Computed values

formula	space group	case	method	result
trigonal Br₆IrRu	P3̄1m	neutral Br interstitial, 24-atom cell	r²SCAN+D3(BJ)	maximum displacement of a host atom from its unrelaxed position 1.998 angstrom
tetragonal ordered Ge₀.₅Si₀.₅O₂	I4₁/amd	-	r2SCAN meta-GGA	E_f -2.1 eV per atom
monoclinic CdO₆V₂(010) slab	C2/m	7.2 Å film	HSE06 hybrid DFT	ionisation energy 8.5 eV
LuScSi2O7	C2	neutral Lu interstitial, 33-atom cell	DFT (PBEsol)	maximum displacement of a host atom from its unrelaxed position 0.857 angstrom